Calculated properties

r2SCAN+rVV10 predicts that BeGeB22As24 (space group P-42m) has a density of 5.21 g/cm³, an energy above competing phases of 35 meV/atom and a cohesive energy of 4.68 eV/atom.
HSE06 gives Co1 O4 Rh1 Zn1 (space group P4₁22) (temperature: 300) a lattice thermal conductivity in its best direction at 300 K by the Boltzmann equation in HSE06 of 50.28 W/(m K), a mean lattice thermal conductivity with one isotope of each element at 300 K by the Boltzmann equation in HSE06 of 51.05 W/(m K), a share of the heat-carrying phonons' scattering that is by four-phonon collisions at 300 K by the Boltzmann equation in HSE06 of 3.7 %, a free path beyond which half of the heat is carried at 300 K by the Boltzmann equation in HSE06 of 244.7 nm, a lattice thermal conductivity along a at 300 K by the Boltzmann equation in HSE06 of 48.96 W/(m K) and a lattice thermal conductivity along b at 300 K by the Boltzmann equation in HSE06 of 48.96 W/(m K).
r2SCAN+U gives CaFeScO4 (space group P21/m) a shear modulus of 92 GPa and a Young's modulus of 234 GPa.
r2SCAN gives Nb1 Ru2 Ti1 (space group Pm-3m) a bulk modulus of 240 GPa.
r2SCAN+U, harmonic predicts that Cd3 Mn1 O4 (space group Cmmm) has a mean frequency of O's phonons by r2SCAN+U of 321 cm⁻¹.
HSE06 gives Bi1 Hg1 Mg2 Na7 O12 Te1 (space group C2) a calculated band gap of 2.62 eV.
HSE06 predicts that Ag2 Li1 O4 Sb1 (space group P2/m) has a calculated least direct gap of 1.95 eV, a calculated band gap with spin-orbit coupling of 1.72 eV, a density of 6.51 g/cm³ and an energy above competing phases of 32 meV/atom.
r2SCAN+rVV10 predicts that the (0001) surface of Ba3 Mg1 S3 Te2 (space group P6₃/m) (remark: perhaps lowered by a distortion) has a surface energy of 0.45 J/m².
r2SCAN predicts that Au3 Ba4 Sn31 (space group R3m) has a density of 5.87 g/cm³, a cohesive energy of 3.36 eV/atom and a states at Fermi level of 0.231 per eV per atom.
Boltzmann equation in r2SCAN+U gives Be3 Co1 Cu1 O5 (space group R3m) (temperature: 300) a mean lattice thermal conductivity in r2SCAN+U at 300 K of 113.4 W/(m K), a lattice thermal conductivity in its worst direction at 300 K by the Boltzmann equation in r2SCAN+U of 40.95 W/(m K), a ratio of the best direction's lattice thermal conductivity to the worst's at 300 K by the Boltzmann equation in r2SCAN+U of 3.65, a mean width of the phonons, as a share of their frequency, at 300 K by the Boltzmann equation in r2SCAN+U of 0.30 % and a share of the lattice thermal conductivity that is tunnelling between modes at 300 K by the Boltzmann equation in r2SCAN+U of 0.11 %.
Boltzmann equation in r2SCAN predicts that BaLa2CoS5 (space group I4/mcm) (remark: without scattering by spins) has a ratio of the best direction's lattice thermal conductivity to the worst's at 300 K by the Boltzmann equation in r2SCAN of 1.01, a lattice thermal conductivity in its worst direction at 300 K by the Boltzmann equation in r2SCAN of 1.52 W/(m K) and a mean lattice thermal conductivity in r2SCAN at 300 K of 1.5 W/(m K).
r2SCAN+rVV10 predicts that Cs8Cd9Te15 (space group Cm) (gap: HSE06, wavelength: 589, thickness: 500) has a calculated Kane energy of the transition across the least direct gap of 0.35 eV.
r2SCAN gives Ca5As3 (space group P63/mcm) (remark: the magnetic order is undecided) a magnetic moment of 0.12 μB per atom.
HSE06 with spin-orbit coupling where it matters, averaged at 300 K, over all directions predicts that Ge31 Si1 (space group P3m1) (carriers: holes) has a mean hole mass in HSE06 of 0.39 mₑ.
r2SCAN gives Ga2 Li5 Mg5 (space group C2/m) a width of the hyperbolic range of photon energy of 0.00 eV, a chroma C* of 2, a lightness L* of 90, a redness a* of -1, a yellowness b* of 2 and a least plasma energy over polarisations of 4.54 eV.
r2SCAN predicts that the (170) surface of B1 Mn2 Re1 (space group Cmcm) has a work function of 4.43 eV.